First-principles data

We ran DFT-r2SCAN on tetragonal BiKF4 (I4_1/amd, no. 141) and found that its net moment is 0.00 μB per atom.

We ran DFT-PBE on rhombohedral Lu2AsTe (R-3m, no. 166) and found that its volume is 25.4 Å³ per atom.

When tetragonal ZnTh2Sb2N2 (P-4m2, no. 115) is calculated with DFT-r2SCAN, the density is 8.11 g/cm³, the energy above competing phases is 99 meV/atom, the cohesive energy is 5.20 eV/atom and the states at Fermi level is 0.43 per eV per atom.

We ran PBE+U on Pd(100)|MgO|NiO|MgO at +1% strain and found that its work function is 3.40 eV, its ordering energy is 96.0 meV and its work of separation is 0.723 J/m².

We ran VASP (mBJ) on a doped AlAs layer (d = 0.7 µm, N = 1·10¹⁵ cm⁻³) and found that its breakdown voltage is 37.1 V, its electrons' drift velocity at breakdown is 0.634 10⁷ cm/s and its field at which holes ionise 10⁴ times per cm is 0.589 MV/cm.

We ran DFT-PBE on tetragonal PtV8(1 0 0) (I4/mmm, no. 139) and found that its surface energy is 2.67 J/m².

When sellaite (MgF2) is calculated with Slack's formula on r²SCAN's elastic constants, the lattice thermal conductivity at 300 K by Slack's formula is 12.6 W/(m K). In the lab, MgF2 (P42/mnm) shows a thermal conductivity of 0.151 W/(cm K) (293 K).

We ran r²SCAN+rVV10 on tetragonal InNi2Th2 (P4/mbm, no. 127) and found that its density is 10.86 g/cm³, its energy above competing phases is -57 meV/atom, its cohesive energy is 5.56 eV/atom and its states at Fermi level is 0.74 per eV per atom.

When the HO-Si(NH)-CH2-Si-OCH3 dimer configuration at an applied strain of −1% is calculated with Quantum ESPRESSO (PBE, equivalent core), the N 1s shift is -1.30 eV and the Si 2p shift of the right atom is 1.34 eV.

We ran r²SCAN, with faces that a learned potential relaxed and DFT didn't on tetragonal InSbO4 (I4_1md, no. 109) and found that its formation energy of a 5 nm particle, from slabs that a learned potential relaxed and DFT didn't is -1.531 eV per atom.

When the (211) surface of B2 RhGa (Pm-3m) is calculated with DFT-r2SCAN, the work function is 4.69 eV.

When orthorhombic Pd8B (Pmmm, no. 47) is calculated with DFT-r2SCAN (remark: the magnetic order is undecided), the largest atomic moment is 0.18 μB, the magnetisation is 0.07 T, the size of the spin polarisation at Fermi level is 41 % and the lead of parallel spins over the best other order is 1 meV per magnetic atom.

When tetragonal Pd13Mg3Sb2 (I4/mmm, no. 139) is calculated with DFT-r2SCAN, the net moment is 0.00 μB per atom.

We ran PBE-D3(BJ) on ATO-type SiO2 at 306 K and 4 bar and found that its energy above the quartz form is 8.5 kJ/mol per T.

When HfO2: monoclinic HfO2 with 1 F and 2 H added, and 1 O removed, in charge state +1, structure fad108 is calculated with our DFT code (PBEsol), the energy from the start is -0.32 eV.

We ran DFT-r2SCAN on Li2Ac3Rh7 (P63/mmc) and found that its net moment is 0.00 μB per atom.